With r2SCAN, we obtain for an arsenic–gallium divacancy (Vac_{As}–Vac_{Ga}) in ZB gallium(III) arsenide (charge state 0) (remark: such values missed their lab check; one k-point can split like atoms by about 0.3 eV) an initial-state contribution to the As 3d XPS binding-energy shift from the pristine crystal, averaged over 3 atoms 2.8 Å from the defect centre of -0.74 eV and an initial-state contribution to the As 3d XPS binding-energy shift from the pristine crystal, averaged over 2 atoms 5.1 Å from the defect centre of 0.33 eV.